Simulation summary

According to DFT-r2SCAN, Hf₂ZrSi₂ [P4/mbm] has an incompressibility of 145 GPa. At the DFT-r2SCAN level, Co₃Ga₂ [P4/mmm] shows an enthalpy of formation of -0.13 eV per atom. At the DFT-r2SCAN level, MnFe₄Ge₆ [C2] (remark: the magnetic order is undecided) shows a net spin moment of 0.29 μ_B/atom. According to derived from diffusion Monte Carlo on cohesion (with LDA's fixed nodes) and from the RPA on formation and cohesion (on r2SCAN's orbitals), β-Si3N4 [P63/m] has a RPA underbinding in the cohesive energy of 0.23 eV per atom. According to DFT-r2SCAN, MgBeSe₂ [Pna2₁] has an atomic volume of 21.4 Å³ per atom. At the r2SCAN+D4 level, the (311) facet of maldonite (Au₂Bi) (remark: perhaps lowered by a distortion) shows a γ_surf of 0.92 J/m^2. At the r2SCAN+rVV10 level, Al2S3 [Imm2] shows an incompressibility of 40 GPa. According to derived from r2SCAN and from AFQMC on cohesion (with the RPA's size correction), Li₂PbSiO₄ [I4̄2m] has an AFQMC cohesive energy per unit volume of 0.449 eV/Å³. At the r2SCAN+U level, Li4Ni3Sn5O16 [P1] (remark: the magnetic order is undecided) shows a net spin moment of 0.14 μ_B/atom. According to the RPA on the volume (on r2SCAN's orbitals), bayerite (Al(OH)₃) has an equilibrium volume V0 within the random phase approximation (RPA) of 7.42 Å³ per atom. According to derived from the RPA on the spins' coupling (on r2SCAN+U's orbitals), FeOCl [Pmmn] has a RPA energy of the ferromagnetic state relative to the most stable antiparallel order of 108 meV per magnetic atom. At the r2SCAN+U level, V₁₂O₂₉ [C2/m] shows a modulus of rigidity of 43 GPa and a Young's modulus of elasticity of 111 GPa. At the DFT-r2SCAN level, FePt6Zn [P4/mmm] shows an enthalpy of formation of -0.34 eV per atom. According to DFT-r2SCAN, delafossite CuGaO₂ has a net spin moment of 0.00 μ_B/atom. According to DFT-r2SCAN, the (112) facet of Ag₆Al₅ [Cm] has a γ_surf of 0.71 J/m^2. At the DFT-HSE06 level, La₃MnFeS₇ [P6₃] shows a calculated bandgap energy of 2.32 eV.